Calculated properties

HgCdO₂(010) with an Au(110) overlayer, fit 3 by r2SCAN+rVV10 -> shortest film–substrate distance 2.32 angstrom, interfacial dipole shift 0.492 eV
BeTe(110) with an Ag(110) overlayer by r2SCAN+rVV10 -> shortest film–substrate distance 2.45 angstrom, interfacial dipole shift -0.230 eV
BaO₂(110) with a Pt(100) overlayer, fit 3 by r2SCAN+rVV10 -> shortest film–substrate distance 2.10 angstrom, interfacial dipole shift 4.12 eV
Pm-3m TmTl(110) on Pnma Sr2Si(100) by r2SCAN+rVV10 -> shortest film–substrate distance 3.07 angstrom, interfacial dipole shift 1.96 eV